Computed values

Formula, Symmetry, Functional, Formation energy per atom [eV per atom]
Lu5SbTeO12, No. 1, MACE-MPA-0+D3(BJ) (machine-learned potential), -3.13